Calculated properties

amorphous InGaZnO4 (cooled at 270 K/ps), O atom (bonded to 1 In and 2 Zn at 1.87 to 2.03 Å), defect-free, quenched sample 3 | LAK on r²SCAN geometries (remark: such values missed their lab check; a learned potential made the glass; the sign means little, as η is near 1) | ¹⁷O NMR quadrupolar coupling parameter C_Q: 3.74 MHz